Calculated properties

cubic Mo3Si in Pm-3n, No. 223, niobium interstitial migration by r2SCAN => Bader charge of Nb in the lowest-energy configuration 0.85 e, μ(Nb) in the lowest-energy state 0 Bohr magnetons, ΔV_rel (ground state) 28.0 Å³, nearest niobium-molybdenum separation in the lowest-energy state 2.47 Å, nearest niobium-silicon separation in the lowest-energy state 2.77 Å
orthorhombic ZrSi2 in Cmcm, No. 63, niobium on the silicon site (NbSi), most favorable crystallographically distinct site by r2SCAN => q_Bader(Nb) 0.42 e, atomic magnetic moment of niobium 0 Bohr magnetons, trace of the relaxation volume tensor 8.8 Å³, d_min(Nb-Si) 2.68 Å, d_min(Nb-Zr) 2.78 Å